First-principles data

Within r2SCAN meta-GGA, YScAl2O6 [Pmc21] is found to have a density ρ of 4.83 g/cm3, an energy relative to competing phases of 41 meV/atom and a cohesive energy of 6.82 eV atom⁻¹.
Within r2SCAN meta-GGA, InGe3N5 [Pna21] is found to have a density ρ of 5.58 g/cm3, an energy relative to competing phases of 32 meV/atom and a cohesive energy of 4.34 eV atom⁻¹.
Within r2SCAN meta-GGA, Zn3Be2O5 [P21] is found to have a density ρ of 5.14 g/cm3, an energy relative to competing phases of 28 meV/atom and a cohesive energy of 4.77 eV atom⁻¹.
C5H4 [P21/m] was studied in r2SCAN+rVV10, where its density ρ equals 1.89 g/cm3, its energy relative to competing phases equals 64 meV/atom and its cohesive energy equals 5.40 eV atom⁻¹.